AlZr3O(130) surface (Cmcm) by r2SCAN (remark: on (130), with the saddle 0.46 eV below the gas) → DFT-r2SCAN reaction barrier for H2 dissociation starting from the free molecule and clean surface 0 eV
Zr9O2N4(11-23) surface (P-3c1) by r2SCAN (remark: on (11−23), with the saddle 0.39 eV below the gas) → DFT-r2SCAN reaction barrier for H2 dissociation starting from the free molecule and clean surface 0 eV
chalcopyrite Ga2SbAs(102) surface by r2SCAN (remark: on (102), next to Ga and Sb) → DFT-r2SCAN reaction barrier for H2 dissociation starting from the free molecule and clean surface 0.864 eV, E_ads(dissociated H2, adjacent fragments, r2SCAN) 0.16 eV, r2SCAN saddle-point energy for H2 dissociation 0.86 eV
Ca2BiF2 (I4/mmm), (103) surface by r2SCAN (remark: on (103), next to Bi and Ca) → DFT-r2SCAN reaction barrier for H2 dissociation starting from the free molecule and clean surface 0.788 eV, ΔE‡_diss(H2*, r²SCAN) 0.87 eV, r2SCAN saddle-point energy for H2 dissociation 0.79 eV
ZnCd3S4(110) surface (P-43m) by r2SCAN (remark: on (110), nearest to Cd and S) → DFT-r2SCAN reaction barrier for H2 dissociation starting from the free molecule and clean surface 0.14 eV, ΔE‡_diss(H2*, r²SCAN) 0.27 eV, r2SCAN saddle-point energy for H2 dissociation 0.14 eV
B2 RhY(110) surface by the study of a molecule's splitting in DFT (r2SCAN, on a path from the gas that only a learned potential relaxed) (remark: on (110)) → DFT-r2SCAN reaction barrier for H2 dissociation starting from the free molecule and clean surface 0 eV
Zr3ON(0001) surface (R-3) by the study of a molecule's splitting in DFT (r2SCAN, on a path from the gas that only a learned potential relaxed) (remark: on (0001)) → DFT-r2SCAN reaction barrier for H2 dissociation starting from the free molecule and clean surface 0 eV
Zr5Sn3O (P63/mcm), (11-22) surface by the study of a molecule's splitting in DFT (r2SCAN, on a path from the gas that only a learned potential relaxed) (remark: on (11−22)) → DFT-r2SCAN reaction barrier for H2 dissociation starting from the free molecule and clean surface 0 eV
Sb8Se3(0001) surface (R-3m) by r2SCAN (remark: on (0001), next to Sb and Se) → DFT-r2SCAN reaction barrier for H2 dissociation starting from the free molecule and clean surface 0.816 eV, r2SCAN saddle-point energy for H2 dissociation 0.82 eV, E_ads(dissociated H2, adjacent fragments, r2SCAN) 0.45 eV
MnTaSi(131) surface (P-62m) by r2SCAN (remark: on the MnSi side of (131), with the saddle 0.68 eV below the gas) → DFT-r2SCAN reaction barrier for H2 dissociation starting from the free molecule and clean surface 0 eV
TiN(100) surface by r2SCAN (remark: on (100), next to N and Ti) → DFT-r2SCAN reaction barrier for H2 dissociation starting from the free molecule and clean surface 0.81 eV, ΔE‡_diss(H2*, r²SCAN) 0.90 eV, r2SCAN saddle-point energy for H2 dissociation 0.81 eV, E_ads(dissociated H2, adjacent fragments, r2SCAN) 0.74 eV
SnCdCu2Te2S2(112) surface (Fmm2) by r2SCAN (remark: on the Cu2SnTe2S side of (112), nearest to Cd and S) → DFT-r2SCAN reaction barrier for H2 dissociation starting from the free molecule and clean surface 0.68 eV, r2SCAN saddle-point energy for H2 dissociation 0.68 eV, E_ads(dissociated H2, adjacent fragments, r2SCAN) 0.32 eV
Y5Ge4(100) surface (Cmce) by the study of a molecule's splitting in DFT (r2SCAN, on a path from the gas that only a learned potential relaxed) (remark: on (100)) → DFT-r2SCAN reaction barrier for H2 dissociation starting from the free molecule and clean surface 0 eV
HgAg2SiTe3Se(010) surface (Cm) by r2SCAN (remark: on (010), next to Ag and Te) → DFT-r2SCAN reaction barrier for H2 dissociation starting from the free molecule and clean surface 1.027 eV, E_ads(dissociated H2, adjacent fragments, r2SCAN) 0.61 eV, r2SCAN saddle-point energy for H2 dissociation 1.03 eV
AlNd2Ge6(001) surface (C2/m) by r2SCAN (remark: on (001), nearest to Ge) → DFT-r2SCAN reaction barrier for H2 dissociation starting from the free molecule and clean surface 0.745 eV, r2SCAN saddle-point energy for H2 dissociation 0.74 eV
AgHg2GaTe4 (I-42m), (102) surface by r2SCAN (remark: on (102), next to Ga and Te) → DFT-r2SCAN reaction barrier for H2 dissociation starting from the free molecule and clean surface 1.065 eV, r2SCAN saddle-point energy for H2 dissociation 1.07 eV, E_ads(dissociated H2, adjacent fragments, r2SCAN) 0.20 eV